Calculated properties

According to r²SCAN molecular dynamics, the recoil ejection of Ru from the surface of (110) face of RuAl with no adsorbed species (kick along the outward normal to the Ru atom, which has 4 Ru-Ru and 6 Ru-Al bonds to the surface and is outermost, 1.00 nm² cell at 0 K) (remark: not checked against measurements; from the kinematics of one elastic head-on hit from behind, so not a sputtering threshold) has a lowest helium ion kinetic energy that can impart the threshold recoil of 52.9 eV, a lowest neon ion kinetic energy that can impart the threshold recoil of 14.0 eV, a lowest argon ion kinetic energy that can impart the threshold recoil of 9.54 eV, a lowest krypton ion kinetic energy that can impart the threshold recoil of 7.82 eV, a lowest xenon ion kinetic energy that can impart the threshold recoil of 7.88 eV and a min. e-beam energy for threshold recoil of 280 keV.
At the r²SCAN molecular dynamics level, the recoil ejection of S from the surface of clean Mo(100) + 1.3 S/nm² (S recoil perpendicular to and away from the surface, outermost site, 5 S–Mo surface bonds, cell area 0.79 nm², 0 K) (remark: this method missed its lab check on differences between elements' cohesive energies; r2SCAN probably overstates the slab's magnetism; from the kinematics of one elastic head-on hit from behind, so not a sputtering threshold) shows a lowest helium ion kinetic energy that can impart the threshold recoil of 18.2 eV, a lowest neon ion kinetic energy that can impart the threshold recoil of 7.57 eV, a lowest argon ion kinetic energy that can impart the threshold recoil of 7.27 eV, a lowest krypton ion kinetic energy that can impart the threshold recoil of 8.97 eV, a lowest xenon ion kinetic energy that can impart the threshold recoil of 11.4 eV and a min. e-beam energy for threshold recoil of 95.9 keV.